Relaxed structures from a DFT study of these cases:
- a Ga dangling bond (backed by three N) with added O near the interface of Si3N4 on the polar faces of GaN
- a Ga dangling bond (backed by three N) near the interface of Si3N4 on the polar faces of GaN

They can include metastable forms and reference structures, such as a clean host or a free molecule. Learned potentials proposed many of the starting structures, and made any amorphous part.

A periodic cell (Ga75H20N146OSi50, charge -1), relaxed in r2SCAN:
292
Lattice="11.4786 0 0 -0.4415 11.4701 0 -0.2932 -0.2245 23.9293" pbc="T T T"
H 7.226 10.32 0.021
N 10.146 1.246 0.473
N 0.024 6.634 0.538
N 9.173 4.421 0.684
N 6.986 1.974 0.804
N 3.836 2.721 0.841
N 0.754 3.573 0.843
N 6.12 4.987 0.757
N 2.156 8.862 0.828
N 10.527 9.644 0.78
N 4.295 11.097 0.784
N 1.675 0.44 0.851
N 3.047 5.78 0.866
N 8.293 7.364 0.913
N 5.253 8.083 0.889
N 7.407 10.411 1.011
Ga 8.73 2.512 1.256
Ga 10.124 7.844 1.335
Ga 9.22 10.979 1.319
Ga 6.519 0.28 1.447
Ga 0.394 1.688 1.366
Ga 5.684 3.18 1.405
Ga 10.94 4.883 1.415
Ga 4.742 6.265 1.408
Ga 1.771 7.033 1.359
Ga 0.83 10.187 1.382
Ga 3.366 0.907 1.452
Ga 2.574 4.088 1.463
Ga 7.833 5.571 1.452
Ga 6.988 8.621 1.549
Ga 3.906 9.344 1.487
N 0.344 1.743 3.343
N 8.784 2.509 3.274
N 10.955 4.834 3.338
N 1.68 7.089 3.349
N 10.093 7.846 3.302
N 9.208 10.938 3.299
N 6.521 0.198 3.4
N 3.462 0.949 3.405
N 5.642 3.263 3.367
N 2.558 4.003 3.407
N 7.862 5.553 3.375
N 4.803 6.317 3.381
N 3.897 9.363 3.408
N 0.803 10.122 3.358
N 6.99 8.612 3.455
Ga 1.67 0.449 3.986
Ga 10.078 1.237 3.992
Ga 6.999 1.997 3.958
Ga 3.889 2.735 4.027
Ga 0.79 3.511 3.998
Ga 9.198 4.271 3.981
Ga 6.09 5.031 4.018
Ga 3.012 5.806 3.981
Ga -0.066 6.603 4.015
Ga 8.339 7.337 4.013
Ga 2.109 8.86 4.018
Ga 10.518 9.644 3.972
Ga 7.442 10.426 4.003
Ga 5.218 8.082 4.054
Ga 4.332 11.156 4.052
N 6.99 1.981 5.926
N 9.201 4.273 5.931
N 3.008 5.798 5.947
N 10.513 9.639 5.93
N 1.672 0.45 5.959
N 10.076 1.218 5.955
N 3.887 2.738 5.976
N 0.794 3.505 5.953
N 6.102 5.028 5.959
N -0.081 6.578 5.963
N 8.33 7.341 5.954
N 5.214 8.089 5.988
N 2.116 8.867 5.966
N 7.438 10.407 5.952
N 4.33 11.151 5.993
Ga 6.546 0.201 6.6
Ga 3.434 0.957 6.617
Ga 0.363 1.725 6.623
Ga 8.744 2.489 6.583
Ga 5.66 3.239 6.593
Ga 2.561 4.016 6.602
Ga 10.965 4.783 6.594
Ga 7.87 5.55 6.565
Ga 4.771 6.293 6.601
Ga 1.698 7.078 6.595
Ga 10.088 7.873 6.608
Ga 6.991 8.62 6.582
Ga 3.881 9.364 6.611
Ga 0.791 10.14 6.618
Ga 9.198 10.901 6.608
N 8.733 2.492 8.528
N 5.651 3.228 8.541
N 10.977 4.778 8.546
N 7.864 5.558 8.499
N 4.775 6.274 8.546
N 1.702 7.072 8.535
N 6.983 8.617 8.521
N 3.877 9.342 8.547
N 6.533 0.182 8.554
N 3.436 0.954 8.566
N 0.368 1.714 8.595
N 2.557 4.004 8.561
N 10.095 7.897 8.556
N 0.797 10.128 8.584
N 9.193 10.892 8.558
Ga 9.186 4.29 9.132
Ga -0.071 6.59 9.145
Ga 8.32 7.344 9.132
Ga 5.222 8.07 9.145
Ga 10.048 1.209 9.183
Ga 6.971 1.963 9.194
Ga 3.884 2.736 9.218
Ga 0.814 3.499 9.246
Ga 6.117 5.005 9.167
Ga 3.001 5.785 9.202
Ga 2.12 8.844 9.223
Ga 7.428 10.389 9.212
Ga 4.309 11.127 9.181
Ga 1.698 0.42 9.26
Ga 10.522 9.68 9.307
N 9.181 4.332 11.049
N 8.333 7.361 11.045
N 10.016 1.226 11.1
N 6.134 4.967 11.116
N 2.995 5.774 11.144
N -0.075 6.612 11.064
N 5.233 8.025 11.076
N 4.26 11.073 11.108
N 1.705 0.396 11.229
N 6.966 1.941 11.153
N 3.881 2.738 11.163
N 2.132 8.807 11.175
N 7.408 10.382 11.162
N 0.806 3.493 11.273
N 10.527 9.743 11.327
Ga 0.313 1.643 11.73
Ga 8.746 2.55 11.699
Ga 10.933 4.848 11.667
Ga 7.862 5.609 11.742
Ga 4.789 6.233 11.712
Ga 10.081 7.898 11.733
Ga 6.988 8.582 11.706
Ga 6.457 0.138 11.754
Ga 5.651 3.194 11.786
Ga 1.665 7.024 11.812
Ga 3.92 9.264 11.754
Ga 3.467 0.939 11.867
Ga 2.601 4.024 11.93
Ga 0.904 10.08 12.002
Ga 9.086 11.022 12.005
H 3.615 1.089 13.424
O -0.044 1.129 13.457
N 8.873 2.951 13.536
N 5.997 -0.029 13.572
N 10.778 5.179 13.606
N 5.016 6.071 13.605
N 10.013 7.821 13.634
N 6.985 8.257 13.592
N 8.098 5.772 13.661
N 1.414 7.042 13.736
N 4.073 8.624 13.741
N 8.891 0.009 13.82
N 2.949 4.245 13.801
N 5.568 3.113 13.868
N 1.6 9.7 13.93
H -0.001 4.562 14.016
H 6.549 3.348 14.071
Si 9.128 4.534 14.118
H 4.258 9.568 14.12
H 0.396 2.922 14.218
Si 8.412 7.42 14.159
Si 5.51 7.576 14.204
Si -0.216 6.816 14.267
Si 4.56 4.619 14.362
Si 2.407 8.245 14.47
Si 5.615 1.308 14.627
Si 8.809 1.618 14.623
Si 6.941 11.146 14.571
Si 0.049 0.996 15.053
H 10.028 10.246 15.097
N 0.58 3.284 15.153
N 1.729 0.716 15.332
N 7.241 1.349 15.294
Si 2.2 3.859 15.276
Si 1.082 10.51 15.261
N 10.802 10.729 15.547
N 10.135 1.734 15.771
N 9.22 4.269 15.781
N 3.408 2.722 15.854
N 5.7 7.628 15.916
N 8.493 7.905 15.85
N 6.57 10.16 15.915
N 4.668 0.445 15.952
N -0.382 6.78 16.007
N 4.705 4.831 16.092
Si 10.593 3.324 16.192
N 2.796 8.031 16.175
Si 3.055 1.16 16.306
H 9.134 5.079 16.383
N 1.942 5.212 16.389
Si 7.04 8.594 16.442
Si 9.847 7.651 16.893
Si 4.372 7.918 16.906
N 1.312 10.081 16.907
Si 5.283 10.847 16.929
Si 4.55 3.344 16.999
H 6.436 2.06 17.076
Si 0.482 5.712 17.139
Si 3.434 5.38 17.204
Si -0.332 10.471 17.337
N 4.247 9.557 17.543
N 11.082 4.143 17.602
Si 2.504 9.177 17.624
N 5.705 2.361 17.73
H 6.833 6.047 17.822
N 10.336 9.055 17.839
N 2.504 1.355 17.911
N 9.423 6.467 18.06
N 4.051 6.686 18.102
N 6.843 0.103 18.188
H 1.648 0.815 18.166
N 3.495 3.997 18.21
N 7.086 8.764 18.156
N 0.045 0.26 18.382
N 0.616 6.744 18.558
Si 7.957 6.004 18.772
Si 2.657 2.707 18.927
Si 7.371 10.355 18.899
Si 10.074 3.856 19.048
Si 5.905 1.268 19.155
H 8.637 2.158 19.194
N 9.649 2.191 19.188
N 8.371 4.439 19.332
N 2.089 8.851 19.349
Si 10.582 6.52 19.353
Si 10.376 0.66 19.514
Si 10.169 9.356 19.592
N 8.947 10.666 19.559
Si 6.5 8.115 19.715
Si 4.27 6.266 19.821
Si 1.602 7.258 19.933
N 4.98 -0.081 19.97
N 1.309 3.01 19.995
N 3.844 2.276 20.082
N 10.942 4.98 20.052
N 5.431 4.897 20.166
N 7.516 6.86 20.234
N 2.564 5.85 20.271
N 9.912 7.806 20.253
N 4.894 7.903 20.276
N 6.622 9.738 20.328
N 6.424 2.48 20.366
Si 7.113 4.068 20.425
N 2.149 0.311 20.561
Si 1.127 4.642 20.612
Si 1.708 10.063 20.616
Si 4.905 3.354 20.744
N -0.018 9.833 20.723
Si 3.777 0.733 20.799
Si 4.785 9.724 20.817
Si 1.123 1.573 21.085
N 10.988 0.905 21.243
H -0.379 10.652 21.226
Si 8.725 7.4 21.432
N 0.698 7.35 21.547
H 0.182 8.238 21.508
N 3.147 9.859 21.697
Si 7.271 10.092 21.914
N 8.357 0.288 22.177
N 7.36 4.32 22.171
N 0.77 4.825 22.322
N 9.554 6.04 22.341
N 8.22 8.746 22.318
N 4.514 3.632 22.402
N 5.54 10.139 22.423
H 7.552 0.817 22.531
N 4.093 0.943 22.478
Si 9.801 1.26 22.537
N 10.113 3.044 22.54
N 1.68 2.302 22.559
H 5.474 6.124 22.561
Si -0.162 6.238 22.632
Si 8.967 4.413 22.83
Si 5.779 4.727 22.931
Si 3.427 2.404 23.047
Si 0.377 3.353 23.046
Si 4.057 10.825 22.959
H 1.922 8.638 23.735
H 10.162 9.405 23.687
H 7.95 7.297 23.83
H 4.997 7.916 23.799

A periodic cell (Ga75H20N146OSi50, charge -1), relaxed in r2SCAN:
292
Lattice="11.4786 0 0 -0.4415 11.4701 0 -0.2932 -0.2245 23.9293" pbc="T T T"
H 7.234 10.302 0.018
N 10.159 1.23 0.446
N 0.032 6.626 0.545
N 9.184 4.403 0.687
N 1.684 0.43 0.838
N 6.992 1.965 0.795
N 3.838 2.712 0.84
N 0.761 3.565 0.838
N 6.136 4.982 0.767
N 2.165 8.853 0.825
N 10.536 9.633 0.777
N 4.303 11.087 0.78
N 3.057 5.775 0.862
N 8.303 7.354 0.923
N 5.262 8.075 0.888
N 7.414 10.401 1.006
Ga 8.737 2.497 1.249
Ga 10.133 7.837 1.344
Ga 9.229 10.97 1.31
Ga 6.527 0.272 1.443
Ga 3.372 0.899 1.449
Ga 0.401 1.677 1.357
Ga 5.691 3.171 1.404
Ga 10.95 4.873 1.418
Ga 4.752 6.259 1.412
Ga 1.782 7.026 1.363
Ga 0.839 10.18 1.38
Ga 2.582 4.084 1.462
Ga 7.847 5.56 1.46
Ga 3.915 9.335 1.487
Ga 6.996 8.613 1.553
N 0.351 1.739 3.333
N 8.791 2.504 3.266
N 10.963 4.831 3.337
N 1.688 7.086 3.347
N 10.101 7.843 3.305
N 9.214 10.935 3.289
N 6.528 0.195 3.394
N 3.469 0.946 3.399
N 5.65 3.26 3.363
N 2.565 4.001 3.403
N 7.871 5.549 3.379
N 4.81 6.315 3.381
N 3.905 9.36 3.404
N 0.81 10.12 3.353
N 6.997 8.61 3.457
Ga 1.677 0.447 3.983
Ga 10.085 1.234 3.987
Ga 7.006 1.994 3.956
Ga 3.896 2.733 4.024
Ga 0.798 3.508 3.996
Ga 9.206 4.267 3.981
Ga 6.097 5.028 4.02
Ga 3.019 5.805 3.984
Ga -0.057 6.601 4.017
Ga 8.347 7.334 4.017
Ga 2.117 8.858 4.017
Ga 10.525 9.644 3.969
Ga 7.45 10.425 4.002
Ga 4.34 11.154 4.05
Ga 5.224 8.081 4.057
N 10.081 1.221 5.947
N 6.996 1.985 5.922
N 0.801 3.51 5.948
N 9.207 4.275 5.929
N 3.013 5.803 5.946
N 10.518 9.643 5.923
N 7.443 10.411 5.949
N 1.679 0.453 5.952
N 3.894 2.744 5.97
N 6.107 5.032 5.959
N -0.074 6.582 5.961
N 8.335 7.344 5.955
N 5.218 8.093 5.988
N 2.123 8.871 5.961
N 4.337 11.154 5.988
Ga 6.552 0.206 6.599
Ga 3.443 0.963 6.61
Ga 0.368 1.73 6.616
Ga 8.75 2.493 6.58
Ga 5.666 3.242 6.594
Ga 2.568 4.021 6.602
Ga 10.971 4.787 6.593
Ga 7.876 5.552 6.567
Ga 4.776 6.297 6.604
Ga 1.705 7.084 6.599
Ga 10.095 7.878 6.607
Ga 6.995 8.624 6.581
Ga 3.885 9.369 6.614
Ga 0.797 10.143 6.613
Ga 9.205 10.905 6.605
N 8.738 2.502 8.522
N 5.656 3.237 8.54
N 10.982 4.788 8.542
N 7.869 5.565 8.499
N 4.776 6.285 8.547
N 1.708 7.087 8.537
N 6.984 8.625 8.518
N 3.879 9.356 8.549
N 6.539 0.195 8.552
N 3.448 0.967 8.553
N 0.372 1.725 8.581
N 2.564 4.016 8.558
N 10.099 7.906 8.551
N 0.8 10.136 8.571
N 9.197 10.9 8.554
Ga 9.193 4.298 9.133
Ga -0.065 6.602 9.146
Ga 8.325 7.355 9.127
Ga 5.221 8.081 9.147
Ga 1.708 0.429 9.238
Ga 10.054 1.22 9.174
Ga 6.98 1.976 9.198
Ga 3.888 2.747 9.219
Ga 0.82 3.509 9.242
Ga 6.119 5.015 9.166
Ga 3.001 5.797 9.208
Ga 2.119 8.862 9.235
Ga 7.431 10.397 9.203
Ga 4.314 11.141 9.182
Ga 10.53 9.688 9.305
N 8.335 7.376 11.036
N 10.014 1.237 11.09
N 9.186 4.341 11.05
N 6.131 4.983 11.114
N -0.068 6.629 11.061
N 5.228 8.041 11.078
N 4.27 11.095 11.109
N 1.723 0.415 11.18
N 6.977 1.961 11.159
N 3.886 2.755 11.165
N 2.988 5.794 11.15
N 2.123 8.844 11.188
N 7.401 10.39 11.153
N 0.81 3.504 11.256
N 10.528 9.756 11.319
Ga 0.323 1.651 11.706
Ga 8.759 2.559 11.713
Ga 10.946 4.862 11.665
Ga 7.864 5.623 11.725
Ga 4.783 6.248 11.713
Ga 10.086 7.909 11.734
Ga 6.986 8.588 11.702
Ga 6.463 0.158 11.752
Ga 5.653 3.21 11.786
Ga 1.665 7.06 11.823
Ga 3.916 9.289 11.755
Ga 3.461 0.955 11.857
Ga 2.595 4.038 11.935
Ga 0.895 10.14 12.039
Ga 9.078 11.015 11.956
O 0.181 0.997 13.416
H 3.577 1.082 13.423
N 6.036 -0.01 13.576
H 10.777 0.669 13.64
N 8.951 2.967 13.554
N 10.803 5.197 13.592
N 8.083 5.78 13.636
N 5.005 6.096 13.607
N 10.005 7.808 13.627
N 6.984 8.275 13.589
N 1.41 7.127 13.744
N 4.065 8.679 13.743
N 8.923 0.102 13.787
N 2.951 4.256 13.806
N 5.57 3.124 13.873
H -0.018 4.512 14.005
N 1.573 9.818 13.971
H 6.546 3.37 14.085
Si 9.152 4.577 14.091
Si 8.409 7.424 14.149
H 4.279 9.622 14.111
Si 5.499 7.604 14.195
Si -0.209 6.832 14.267
Si 4.554 4.638 14.361
H 0.458 2.549 14.486
Si 2.389 8.343 14.485
Si 5.634 1.318 14.629
Si 6.992 11.177 14.568
Si 8.833 1.663 14.659
N 0.548 3.351 15.124
N 7.257 1.373 15.31
Si 2.167 3.863 15.266
Si 0.889 10.609 15.26
N 1.539 0.789 15.615
N 10.682 10.616 15.713
N 9.219 4.338 15.755
N 4.666 0.454 15.94
N 10.073 1.815 15.92
N 3.376 2.72 15.867
N 5.712 7.637 15.905
N 8.48 7.853 15.856
N 6.602 10.173 15.903
N -0.378 6.784 16.019
N 4.71 4.825 16.092
Si 10.61 3.426 16.16
N 2.824 8.019 16.17
Si -0.128 0.772 16.288
Si 3.035 1.161 16.329
H 9.096 5.133 16.366
N 1.946 5.223 16.393
Si 7.053 8.596 16.427
Si 9.817 7.588 16.897
Si 4.393 7.91 16.898
N 1.312 9.997 16.909
Si 5.293 10.848 16.906
Si 4.545 3.335 16.991
H 6.429 2.055 17.065
Si 0.499 5.73 17.149
Si 3.441 5.381 17.197
Si -0.333 10.182 17.312
N 4.274 9.556 17.537
N 11.075 4.185 17.606
Si 2.534 9.149 17.607
N 5.711 2.361 17.732
H 6.815 6.037 17.836
N -0.13 0.299 18.033
N 2.63 1.336 17.983
N 10.324 8.9 17.958
N 9.405 6.429 18.086
N 4.066 6.682 18.102
N 7.1 8.76 18.148
N 6.873 0.107 18.177
N 3.503 3.998 18.211
H 1.996 0.633 18.335
H 8.787 2.11 18.587
N 0.616 6.723 18.593
Si 7.935 5.981 18.787
Si 7.387 10.347 18.881
Si 2.678 2.73 18.956
Si 10.068 3.866 19.045
Si 5.94 1.261 19.148
N 9.641 2.186 19.137
N 8.359 4.415 19.331
N 2.122 8.832 19.349
Si 10.37 0.667 19.427
Si 10.572 6.499 19.369
N 8.986 10.652 19.526
Si 6.509 8.114 19.709
Si 10.123 9.282 19.65
Si 4.282 6.263 19.821
Si 1.614 7.252 19.944
N 4.988 -0.063 19.959
N 1.289 3.016 19.97
N 10.925 4.962 20.076
N 3.792 2.315 20.169
N 5.437 4.893 20.177
N 7.506 6.851 20.243
N 2.573 5.846 20.283
N 9.911 7.755 20.325
N 4.903 7.911 20.272
N 6.644 9.742 20.317
N 6.403 2.464 20.376
Si 7.122 4.028 20.432
N 2.15 0.305 20.532
Si 1.121 4.642 20.613
N -0.017 9.872 20.615
Si 1.728 10.051 20.59
Si 3.782 0.741 20.8
Si 4.905 3.362 20.77
Si 4.79 9.728 20.802
N 10.993 0.924 21.149
Si 1.135 1.586 21.061
H -0.376 10.685 21.129
Si 8.699 7.361 21.467
H 0.176 8.223 21.527
N 0.713 7.357 21.572
N 3.151 9.863 21.683
Si 7.268 10.082 21.914
N 8.368 0.274 22.152
N 7.37 4.294 22.175
N 0.774 4.821 22.325
N 8.21 8.733 22.323
N 4.531 3.634 22.43
N 9.55 6.018 22.368
N 5.541 10.139 22.408
H 7.567 0.81 22.506
N 4.087 0.932 22.481
Si 9.807 1.251 22.498
N 1.679 2.295 22.544
N 10.123 3.027 22.525
H 5.51 6.12 22.569
Si -0.16 6.231 22.649
Si 8.973 4.389 22.837
Si 5.798 4.721 22.945
Si 3.434 2.401 23.045
Si 0.383 3.345 23.044
Si 4.059 10.819 22.957
H 1.93 8.625 23.732
H 10.168 9.39 23.685
H 7.956 7.284 23.841
H 5.008 7.905 23.798

A periodic cell (Ga75H20N146OSi50, charge -1), relaxed in r2SCAN:
292
Lattice="11.4786 0 0 -0.4415 11.4701 0 -0.2932 -0.2245 23.9293" pbc="T T T"
H 7.24 10.304 0.014
N 10.168 1.231 0.442
N 0.037 6.627 0.55
N 9.192 4.408 0.678
N 1.695 0.43 0.84
N 7.003 1.967 0.793
N 3.85 2.717 0.84
N 0.768 3.565 0.842
N 6.146 4.983 0.763
N 2.176 8.853 0.824
N 10.546 9.633 0.776
N 4.317 11.089 0.783
N 3.066 5.774 0.861
N 8.312 7.355 0.919
N 5.272 8.075 0.885
N 7.425 10.402 1.002
Ga 8.747 2.501 1.245
Ga 10.141 7.838 1.346
Ga 9.239 10.97 1.307
Ga 6.541 0.274 1.444
Ga 3.384 0.901 1.447
Ga 0.411 1.676 1.356
Ga 5.703 3.173 1.403
Ga 10.955 4.873 1.419
Ga 4.761 6.258 1.409
Ga 1.791 7.025 1.362
Ga 0.849 10.179 1.377
Ga 2.591 4.084 1.462
Ga 7.857 5.561 1.459
Ga 7.006 8.613 1.549
Ga 3.926 9.335 1.483
N 0.36 1.737 3.332
N 8.802 2.503 3.264
N 10.971 4.827 3.338
N 1.697 7.081 3.346
N 10.11 7.84 3.306
N 9.225 10.933 3.286
N 6.543 0.194 3.393
N 3.482 0.944 3.398
N 5.662 3.258 3.364
N 2.575 3.998 3.402
N 7.882 5.546 3.379
N 4.821 6.311 3.379
N 3.917 9.356 3.401
N 0.82 10.116 3.351
N 7.008 8.607 3.453
Ga 1.687 0.444 3.978
Ga 10.094 1.232 3.984
Ga 7.019 1.993 3.958
Ga 3.908 2.733 4.021
Ga 0.808 3.505 3.994
Ga 9.216 4.263 3.986
Ga 6.108 5.026 4.021
Ga 3.031 5.8 3.983
Ga -0.048 6.596 4.015
Ga 8.355 7.331 4.018
Ga 2.129 8.854 4.011
Ga 10.533 9.641 3.966
Ga 7.461 10.421 4.001
Ga 4.354 11.151 4.044
Ga 5.237 8.076 4.054
N 1.691 0.449 5.947
N 10.09 1.215 5.944
N 7.01 1.98 5.926
N 0.811 3.504 5.947
N 9.218 4.268 5.936
N 3.026 5.793 5.946
N 10.525 9.635 5.92
N 7.455 10.404 5.948
N 3.907 2.743 5.968
N 6.118 5.026 5.961
N -0.065 6.571 5.959
N 8.343 7.337 5.956
N 5.232 8.084 5.986
N 2.137 8.861 5.954
N 4.355 11.148 5.981
Ga 6.568 0.199 6.603
Ga 3.461 0.958 6.594
Ga 0.375 1.724 6.609
Ga 8.763 2.484 6.59
Ga 5.679 3.236 6.595
Ga 2.577 4.013 6.606
Ga 10.983 4.778 6.601
Ga 7.886 5.546 6.571
Ga 4.786 6.291 6.607
Ga 1.715 7.073 6.591
Ga 10.104 7.867 6.602
Ga 7.006 8.62 6.586
Ga 3.9 9.363 6.603
Ga 0.808 10.133 6.596
Ga 9.214 10.901 6.606
N 3.473 0.96 8.532
N 8.756 2.489 8.537
N 5.672 3.229 8.542
N 7.878 5.555 8.505
N 1.717 7.068 8.526
N 10.108 7.886 8.544
N 6.996 8.623 8.526
N 3.897 9.348 8.534
N 0.81 10.119 8.549
N 6.559 0.186 8.557
N 0.378 1.715 8.573
N 2.569 4.002 8.567
N 10.997 4.773 8.555
N 4.783 6.277 8.552
N 9.208 10.897 8.553
Ga 9.203 4.289 9.141
Ga 8.332 7.347 9.128
Ga 1.727 0.422 9.184
Ga 10.072 1.206 9.197
Ga 6.993 1.967 9.205
Ga 3.902 2.737 9.213
Ga 6.126 5.008 9.17
Ga 3.006 5.786 9.215
Ga -0.052 6.59 9.151
Ga 5.232 8.075 9.15
Ga 2.138 8.844 9.199
Ga 7.451 10.394 9.229
Ga 4.331 11.131 9.171
Ga 0.827 3.484 9.258
Ga 10.533 9.671 9.282
N 8.336 7.37 11.038
N 1.761 0.395 11.105
N 10.047 1.229 11.128
N 9.195 4.335 11.06
N 6.132 4.976 11.119
N -0.054 6.612 11.068
N 5.234 8.037 11.083
N 2.153 8.812 11.139
N 4.293 11.087 11.097
N 6.995 1.955 11.17
N 3.899 2.744 11.159
N 2.985 5.778 11.162
N 7.441 10.396 11.186
N 0.812 3.452 11.3
N 10.534 9.725 11.272
Ga 0.365 1.561 11.726
Ga 8.778 2.554 11.72
Ga 10.959 4.845 11.677
Ga 7.864 5.62 11.72
Ga 4.782 6.243 11.715
Ga 10.089 7.897 11.723
Ga 6.993 8.594 11.707
Ga 6.482 0.149 11.763
Ga 3.478 0.938 11.825
Ga 5.662 3.201 11.791
Ga 1.676 7.062 11.841
Ga 3.919 9.287 11.753
Ga 2.601 4.015 11.941
Ga 0.906 10.102 11.901
Ga 9.15 11.019 12.047
O 0.16 0.46 13.28
H 3.506 1.076 13.396
N 5.987 -0.007 13.58
N 8.976 2.954 13.566
N 10.797 5.232 13.593
N 8.077 5.783 13.632
N 4.97 6.103 13.614
N 9.98 7.848 13.629
N 6.951 8.271 13.595
N 2.931 4.233 13.813
N 1.386 7.241 13.756
N 4.023 8.736 13.755
N 8.896 0.041 13.858
N 5.544 3.12 13.868
N 1.507 9.949 13.868
H -0.019 4.56 14.027
H 6.516 3.355 14.107
Si 9.148 4.582 14.087
Si 8.383 7.43 14.145
H 4.291 9.678 14.093
Si 5.451 7.62 14.197
Si -0.219 6.873 14.263
Si 4.532 4.631 14.355
H 0.406 2.596 14.497
Si 2.315 8.509 14.51
Si 0.504 11.14 14.464
Si 6.933 11.173 14.579
Si 5.581 1.31 14.652
Si 8.815 1.636 14.658
N 0.504 3.396 15.115
N 7.221 1.374 15.304
Si 2.159 3.825 15.277
H 9.828 10.251 15.39
N 1.395 0.865 15.581
N 10.726 10.638 15.673
N 9.188 4.367 15.756
N 10.03 1.835 15.934
N 3.315 2.619 15.873
N 5.672 7.635 15.907
N 8.483 7.893 15.852
N 6.58 10.165 15.914
N 4.625 0.404 15.961
N -0.375 6.799 16.011
N 4.677 4.758 16.082
Si 10.57 3.457 16.164
N 2.754 8.16 16.2
Si -0.176 0.843 16.378
Si 2.93 1.027 16.372
N 1.947 5.221 16.379
H 9.08 5.177 16.35
Si 7.025 8.587 16.434
Si 9.842 7.626 16.889
Si 4.341 7.926 16.893
Si 5.284 10.835 16.931
Si 4.482 3.263 16.978
H 6.407 2.047 17.061
Si 0.51 5.747 17.142
Si 3.443 5.357 17.19
N 1.556 10.389 17.245
Si -0.07 10.235 17.328
N 11.064 4.2 17.604
N 4.341 9.527 17.616
N 5.682 2.336 17.729
Si 2.589 9.246 17.707
H 6.828 6.058 17.829
N 10.452 8.964 17.879
N -0.173 0.32 18.015
N 2.554 1.384 17.998
N 9.418 6.474 18.077
N 4.041 6.675 18.081
N 6.886 0.107 18.18
N 3.486 3.989 18.205
N 7.128 8.752 18.15
H 2.159 0.595 18.484
H 8.77 2.126 18.622
N 0.637 6.725 18.594
Si 7.952 6.004 18.777
Si 7.397 10.342 18.879
Si 2.652 2.752 18.972
Si 5.945 1.258 19.142
Si 10.07 3.877 19.052
N 9.638 2.197 19.15
N 8.364 4.431 19.313
Si 10.361 0.672 19.433
Si 10.59 6.512 19.36
N 2.184 8.791 19.42
N 9 10.645 19.505
Si 10.166 9.301 19.589
Si 6.516 8.114 19.709
Si 4.28 6.264 19.808
N 4.989 -0.056 19.96
N 1.269 3.023 19.991
Si 1.633 7.24 19.964
N 10.926 4.977 20.077
N 3.776 2.325 20.178
N 5.439 4.898 20.16
N 7.524 6.858 20.241
N 2.578 5.827 20.297
N 9.925 7.785 20.287
N 4.915 7.901 20.271
N 6.65 9.742 20.315
N 6.404 2.474 20.36
Si 7.121 4.043 20.414
N 2.163 0.303 20.555
Si 1.12 4.647 20.627
N 0.005 9.883 20.576
Si 1.75 10.042 20.602
Si 3.792 0.752 20.811
Si 4.905 3.369 20.758
Si 4.799 9.728 20.806
N 10.998 0.92 21.149
Si 1.14 1.584 21.072
H -0.366 10.684 21.101
Si 8.722 7.384 21.449
H 0.173 8.221 21.518
N 0.711 7.356 21.579
N 3.169 9.868 21.704
Si 7.283 10.089 21.908
N 8.375 0.284 22.139
N 7.379 4.301 22.161
N 0.773 4.827 22.335
N 8.233 8.747 22.317
N 4.541 3.641 22.423
N 9.558 6.034 22.359
N 5.559 10.144 22.409
H 7.569 0.823 22.477
N 4.109 0.941 22.488
Si 9.813 1.256 22.497
N 10.131 3.031 22.521
N 1.687 2.297 22.553
H 5.521 6.124 22.564
Si -0.158 6.237 22.656
Si 8.981 4.399 22.826
Si 5.808 4.725 22.94
Si 3.447 2.408 23.046
Si 0.389 3.347 23.049
Si 4.078 10.825 22.962
H 1.942 8.624 23.731
H 10.174 9.387 23.684
H 7.97 7.28 23.836
H 5.017 7.903 23.794
